amorphous indium gallium zinc oxide with an atomic ratio of In:Ga:Zn = 4:2:3, O atom (bonded to 2 In and 2 Zn; 3.18 Å from the defect) at an O vacancy (charge +2; the missing O was bonded to 2 In, 1 Ga and 1 Zn; nearest metals Zn at 1.8 Å, Ga at 2.5 Å, In at 2.6 Å, In at 2.7 Å and Zn at 3.5 Å)
functional: r2SCAN
remark: such values missed their lab check; a learned potential made the glass; the structure isn't a minimum in HSE06
nuclear quadrupole coupling constant C_Q of ¹⁷O: -4.14 MHz
electric field gradient asymmetry parameter: 0.83

a 4-layer stack of H-MoTe2 in AbA BcB CbC BaB stacking, sites lettered from the bottom, anions in capitals
functional: LDA
remark: not checked against measurements
E_v vs. top-surface vacuum level: -5.054 eV
conduction band edge E_c relative to the vacuum level on the upper side: -4.291 eV

gas-phase reaction CoMe(CO)4 → CoMe(CO)3 + CO
functional: a collision-limit estimate on PBE0-D3(BJ)
remark: not checked against measurements; a ground state's spin is unsure
log10 of an upper bound on the high-pressure rate constant in s⁻¹ at 200 °C: 5.1
log10 of an upper bound on the high-pressure rate constant in s⁻¹ at 300 °C: 7.5
log10 of an upper bound on the high-pressure rate constant in s⁻¹ at 400 °C: 9.1

monoclinic ZrO2 (P21/c), vanadium (V, which isn't a vacancy) on Zr's site, charge +1, atom: Zr with 7 O at 2.04 to 2.34 Å, 3.9 Å from the defect
functional: r2SCAN ΔSCF
remark: such values missed their lab check, which had only other elements
Zr 3d core-level shift relative to the perfect crystal: 0.39 eV
initial-state contribution to the Zr 3d core-level shift relative to the perfect crystal: 0.41 eV
final-state term of the Zr 3d CLS (referenced to the defect-free bulk): -0.02 eV

interstitial H in amorphous In-Zn oxide (In:Zn = 1:1), 162-atom sample no. 4
functional: DD-PBE0 + transition-state theory with r2SCAN prefactors
remark: a learned potential made the glass; the activation energy is too high, to judge by measurements; corrected for the glass's own relaxation
log10 of the defect diffusion coefficient in cm²/s for charge state +1 at 100 °C: -20.8
log10 of the defect diffusion coefficient in cm²/s for charge state +1 at 200 °C: -16.8
log10 of the defect diffusion coefficient in cm²/s for charge state +1 at 300 °C: -14.2
log10 of the defect diffusion coefficient in cm²/s for charge state +1 at 400 °C: -12.3

reaction RhCl3* → RhCl2* + Cl* on Si-terminated MnP-type RhSi(011) (axes b < a < c) precovered with 3.8 N(CH3)2 per nm², lateral cell area: 1.58 nm²
functional: harmonic transition-state theory on r2SCAN+rVV10//rev-vdW-DF2
remark: the same calculation in rev-vdW-DF2 missed its lab check on clean surfaces' barriers; the layer rearranges into a higher form than its reference, and a lower one may exist; an adsorbed state may be short-lived; it may split as it lands; may be too fast, as any rise to the separated fragments isn't counted
200 °C forward rate constant, log10(k/s⁻¹): 10.0
300 °C forward rate constant, log10(k/s⁻¹): 10.5
400 °C forward rate constant, log10(k/s⁻¹): 10.8

amorphous indium gallium zinc oxide with an atomic ratio of In:Ga:Zn = 3:1:2, Zn atom (bonded to 4 O; 2.28 Å from the defect) at interstitial H (charge -1; as a hydroxyl; nearest metals Zn at 2.3 Å, Ga at 2.4 Å, Zn at 2.7 Å, In at 2.8 Å and Ga at 2.8 Å)
functional: HSE06 on r2SCAN geometries
remark: such values missed their lab check; a learned potential made the glass; it may ionize in a larger cell; metals trap two of the electrons, and in HSE06 such forms are almost never as stable as charge +1; includes a lasting rearrangement of the glass
⁶⁷Zn quadrupolar coupling constant C_Q: -22.3 MHz

cubic Al3Sc (Pm-3m, #221), free-standing (100) slab, 0.61 nm thick,, 3-atomic-layer slab, Al termination on both surfaces, ordered O overlayer adsorbed on the upper one at a coverage of 6 atoms/nm², 300 K, current ∥ [010]
functional: PBEsol on rescaled r2SCAN geometries
remark: not checked against measurements
width-normalized ballistic conductance: 4.60 G₀/nm
ballistic conductance per unit area: 0.583 ×10¹⁵ S/m²
ballistic G/A as a fraction of the bulk value: 0.998
CRTA conductivity divided by the bulk value at identical τ: 0.733
ballistic conductance relative to the clean film along the same crystal direction: 0.811